At the r²SCAN molecular dynamics level, the recoil ejection of In from the surface of amorphous InGaZnO4 slab, bare before O was replaced by 2 F at 7.7 per nm² (0 K, 1.16 nm² cell, In kicked outward along the normal, 2 In-O and 4 In-F bonds to the surface, 1.78 Å below the topmost atom) (remark: not checked against measurements; a learned potential made the glass) shows an outward kinetic energy left to the InF3 once it has escaped (estimated after a recoil of 9.751 eV) of 1.03 eV, an outward kinetic energy left to the InF3 once it has escaped (estimated after a recoil of 12.62 eV) of 3.19 eV and an outward kinetic energy left to the InF2 once it has escaped (estimated after a recoil of 20.05 eV) of 7.75 eV.